DFT results

At the DFT-HSE06 level, a neutral Te vacancy (site 3 of 4) in MgCd5S2Te4 (Cm) (24-atom cell, from the pure elements) shows an E_f of 2.72 eV. At the HISS level, the cubic LiNi2Si(110) surface (Fm-3m) (3.9 Å film) shows a DOS within ~0.2 eV of EF of 0.241 states/eV per atom. At the rev-vdW-DF2 level, the tetragonal ordered Cs0.5Li0.5I(001) surface (P4/nmm) (10.5 Å film) shows a computed direct band gap of 3.754 eV. According to DFT-HSE06, the orthorhombic La2PtPd2(001) surface (Immm) (8.0 Å film) has a computed bandgap of 0.00 eV. According to r2SCAN+SOC, the cubic YScPt2(110) surface (Fm-3m) (7.1 Å film) has a DOS within ~0.2 eV of EF of 0.670 states/eV per atom. At the MACE-MPA-0 (machine-learned potential) level, neutral Cd on the Zn site (Cd_Zn) in cubic ordered Zn0.25Cd0.75Se (P-43m) (32-atom cell, from the pure elements) shows an E_f of 0.15 eV. According to DFT-HSE06, the monoclinic Cs3BP2(110) surface (C2/c) (13.2 Å film) has a computed direct band gap of 1.811 eV. According to DFT-PBEsol, rhombohedral Li3CoO (R-3m) has a volume of 11.5 Å^3/atom. At the DFT-r2SCAN level, Ga2TeSe4 (I4/m) shows a formation energy of -0.51 eV/atom. According to DFT-HSE06, a neutral Rb vacancy in Rb2MgZnF6 (P4/mmm) (30-atom cell, from the pure elements) (remark: doubtful: it includes the strain energy of another functional's geometry) has an E_f of 7.35 eV. At the DFT-r2SCAN level, a neutral As vacancy defect (Vac_As) in aluminium arsenide (54-atom cell) (remark: doubtful: the moment doesn't fit the electron count, so bands are partly filled on this k-mesh) shows a net spin magnetization integrated over the cell of 0.747 μ_B and a largest atomic spin magnetic moment of 0.040 μ_B. According to DFT-PBEsol, the wolframite-type gallium orthoniobate(001) surface (4.9 Å film) has a CBM depth below vacuum of 4.44 eV. According to DFT-PBEsol, the orthorhombic sodium nickelate(100) surface (Pmmn) (8.4 Å film) (remark: doubtful) has a vacuum work function of 4.26 eV. At the DFT-HSE06 level, a neutral Pd vacancy in TiPtPd (Pnma) (24-atom cell) shows a DOS within ~0.4 eV of EF of 0.473 states/eV per atom. According to DFT-PBEsol, cubic KNaMnH6 (F-43m) has a formation energy of -0.07 eV/atom. At the DFT-PBEsol level, a neutral As vacancy defect (Vac_As) (next to 1 Ga and 3 In) in tetragonal ordered In0.5Ga0.5As (I-42m) (32-atom cell) shows a computed energy separation between the highest filled and lowest empty states of 0.000 eV.